DFT-HSE06 predicts that LiCuO2 in P63/m (temperature: 300) has a phonon thermal conductivity along c at 300 K from Boltzmann transport calculations with the HSE06 hybrid functional of 71.87 W/mK.
DFT-HSE06 predicts that rhombohedral GaAlO3 in R3c, rhombohedral (temperature: 300) has a phonon thermal conductivity along c at 300 K from Boltzmann transport calculations with the HSE06 hybrid functional of 18.71 W/mK.
DFT-HSE06 predicts that monoclinic SrCrO4 in P21/c, monoclinic (temperature: 300) has a phonon thermal conductivity along c at 300 K from Boltzmann transport calculations with the HSE06 hybrid functional of 1.24 W/mK.
DFT-HSE06 gives CuAu-ordered GaAlN2 in P-4m2 (temperature: 300, grain: 20) a phonon thermal conductivity along c at 300 K from Boltzmann transport calculations with the HSE06 hybrid functional of 122.88 W/mK.
DFT-HSE06 gives monoclinic TlCuO in P21/c, monoclinic (temperature: 300) a phonon thermal conductivity along c at 300 K from Boltzmann transport calculations with the HSE06 hybrid functional of 0.27 W/mK.
DFT-HSE06 predicts that tetragonal BaMgAsH in P4/nmm, tetragonal (temperature: 300) has a phonon thermal conductivity along c at 300 K from Boltzmann transport calculations with the HSE06 hybrid functional of 2.62 W/mK.
DFT-HSE06 gives rhombohedral Ba3La(BO3)3 in R-3, rhombohedral (temperature: 300) a phonon thermal conductivity along c at 300 K from Boltzmann transport calculations with the HSE06 hybrid functional of 0.89 W/mK.
DFT-HSE06 predicts that Si3P4 in C2/m (temperature: 300) has a phonon thermal conductivity along c at 300 K from Boltzmann transport calculations with the HSE06 hybrid functional of 6.57 W/mK.
DFT-HSE06 predicts that tetragonal Be5H2Se4 in I-4, tetragonal (temperature: 300, grain: 20) has a phonon thermal conductivity along c at 300 K from Boltzmann transport calculations with the HSE06 hybrid functional of 29.80 W/mK.
DFT-HSE06 gives orthorhombic Y2WN4 in Pnma, orthorhombic (temperature: 300) a phonon thermal conductivity along c at 300 K from Boltzmann transport calculations with the HSE06 hybrid functional of 9.56 W/mK.
DFT-HSE06 gives orthorhombic ZrWRe2N6 in Amm2, orthorhombic (temperature: 300) a phonon thermal conductivity along c at 300 K from Boltzmann transport calculations with the HSE06 hybrid functional of 80.25 W/mK.
DFT-HSE06 gives MgBe7O8 in P3m1 (temperature: 300, grain: 20) a phonon thermal conductivity along c at 300 K from Boltzmann transport calculations with the HSE06 hybrid functional of 56.32 W/mK.